WAlO₄(100) slab (Cmmm), t_film = 12.7 Å | PET-OMat-S (machine-learned potential) | γ_surf 2.1 J m⁻²
Sr₄CaS₅(100) slab (I4/mmm), t_film = 8.4 Å | DFT (PBEsol) | γ_surf 0.9 J m⁻²